First-principles data

* the reaction Al(N(CH3)2)2* → Al(N(CH3)2)* + N(CH3)2* on Al-terminated D023-ZrAl3(110): harmonic transition-state theory on r²SCAN+rVV10//rev-vdW-DF2 (remark: the same calculation in rev-vdW-DF2 missed its lab check on barriers) log10 k_fwd (s⁻¹) at 200 °C 3.3, log10 k_fwd (s⁻¹) at 300 °C 5.1, log10 k_fwd (s⁻¹) at 400 °C 6.4, log10 of the reverse rate constant in s⁻¹ at 300 °C, per site at unit coverages 5.2
* the reaction CH3OH* → CH2OH* + H* on Ir(211) precovered with 1.8 CH2CHCH2 per nm², 1.09 nm² cell: harmonic transition-state theory on rev-vdW-DF2 (remark: this method missed its lab check on clean surfaces' barriers) log10 k_fwd (s⁻¹) at 200 °C 8.3, log10 k_fwd (s⁻¹) at 300 °C 9.0, log10 k_fwd (s⁻¹) at 400 °C 9.6, log10 of the reverse rate constant in s⁻¹ at 300 °C, per site at unit coverages 2.1
* reaction of adsorbed Al(N(CH3)2)2 with adsorbed RuCl2(CO)3 to give adsorbed Al(N(CH3)2)2Cl and RuCl(CO)3 on the Al/Ru-terminated (110) surface of RuAl: harmonic transition-state theory on rev-vdW-DF2 (remark: this method missed its lab check on barriers; the barrier may be too low, as DFT didn't follow the whole path) log10 of the forward rate coefficient in s⁻¹ per surface site at 200 °C, for unit coverages of the reactants 7.2, log10 of the forward rate coefficient in s⁻¹ per surface site at 300 °C, for unit coverages of the reactants 8.1, log10 of the forward rate coefficient in s⁻¹ per surface site at 400 °C, for unit coverages of the reactants 8.7, log10 of the reverse rate constant in s⁻¹ at 300 °C, per site at unit coverages -0.7
* Rh(CH2CHCH2)3* dissociation to Rh(CH2CHCH2)2(CH2CHCH)* + H* on NH/Rh(211) with 7.9 NH species/nm², 1.78 nm² surface supercell: harmonic transition-state theory on optB88-vdW//rev-vdW-DF2 (remark: the same calculation in rev-vdW-DF2 missed its lab check on clean surfaces' barriers; an adsorbed state may be short-lived; the layer rearranges into a higher form than its reference, and a lower one may exist; the barrier may be too low, as DFT didn't follow the whole path; may be too fast, as any rise to the separated fragments isn't counted) log10 k_fwd (s⁻¹) at 200 °C 1.2, log10 k_fwd (s⁻¹) at 300 °C 3.3, log10 k_fwd (s⁻¹) at 400 °C 4.8
* reaction Si2Cl6* → 2 SiCl3* on Co/Si-terminated CoSi(100) precovered with 2.6 Me-amd per nm², 1.56 nm² cell, Me-amd: N,N'-dimethylacetamidinate: harmonic transition-state theory on optB88-vdW//rev-vdW-DF2 (remark: the same calculation in rev-vdW-DF2 missed its lab check on clean surfaces' barriers; the barrier may be too high, as the path starts above the reactants' lowest state; the barrier may be too low, as DFT didn't follow the whole path; may be too fast, as any rise to the separated fragments isn't counted) log10 k_fwd (s⁻¹) at 200 °C 0.5, log10 k_fwd (s⁻¹) at 300 °C 2.8, log10 k_fwd (s⁻¹) at 400 °C 4.5, log10 of the reactive uptake coefficient at 300 °C, excluding site blocking by the layer -2.8
* the reaction CH3CH(CH3)OH* → CH3C(CH3)OH* + H* on Ru(0001) precovered with 1.3 dmbd per nm², 1.59 nm² cell, dmbd: 2,3-dimethylbutadiene: harmonic transition-state theory on rev-vdW-DF2 (remark: this method missed its lab check on clean surfaces' barriers; may be too fast, as any rise to the separated fragments isn't counted) log10 k_fwd (s⁻¹) at 200 °C 5.0, log10 k_fwd (s⁻¹) at 300 °C 6.3, log10 k_fwd (s⁻¹) at 400 °C 7.2
* elementary step CH3CNHCH2* → CH3CNHCH* + H* at the Co/Si-terminated (110) surface of CoSi2: harmonic transition-state theory on rev-vdW-DF2 (remark: this method missed its lab check on barriers) log10 k_fwd (s⁻¹) at 200 °C 7.4, log10 k_fwd (s⁻¹) at 300 °C 8.6, log10 k_fwd (s⁻¹) at 400 °C 9.4, log10 of the reverse rate constant in s⁻¹ at 300 °C, per site at unit coverages 9.1
* the reaction MoH2(cyclo[CCHCHCHCH])(Cp)* → MoH2(Cp)* + cyclo[CCHCHCHCH]* on Mo(110): harmonic transition-state theory on RPBE//rev-vdW-DF2 (remark: an adsorbate's ring lies on the surface, and has nearly left its metal) log10 k_fwd (s⁻¹) at 200 °C 4.7, log10 k_fwd (s⁻¹) at 300 °C 6.1, log10 k_fwd (s⁻¹) at 400 °C 7.1
* splitting of Ni(C2H5)Cl* into NiCl* and C2H5* on the Ni2Al3(10-11) surface with aluminum as the outermost layer: harmonic transition-state theory on optB88-vdW//rev-vdW-DF2 (remark: the same calculation in rev-vdW-DF2 missed its lab check on barriers) log10 k_fwd (s⁻¹) at 200 °C 6.9, log10 k_fwd (s⁻¹) at 300 °C 7.8, log10 k_fwd (s⁻¹) at 400 °C 8.5, log10 of the reverse rate constant in s⁻¹ at 300 °C, per site at unit coverages 4.3
* reaction Ti(C6H6)* → Ti(cyclo[CCHCHCHCHCH])* + H* on Si/Ti-terminated C54-TiSi2(131) (axes a < b < c): harmonic transition-state theory on RPBE//rev-vdW-DF2 log10 k_fwd (s⁻¹) at 200 °C 2.8, log10 k_fwd (s⁻¹) at 300 °C 4.6, log10 k_fwd (s⁻¹) at 400 °C 5.8, log10 of the reverse rate constant in s⁻¹ at 300 °C, per site at unit coverages 9.7